compound & space group & functional & result \\
\hline
W$_{3}$RhAl$_{4}$ & Cmmm & BEEF-vdW & formation energy -0.16 eV per atom \\
Au$_{2}$SiS$_{3}$ & Cc & PET-MAD-S 1.6 (machine-learned potential) & bulk modulus 20 GPa \\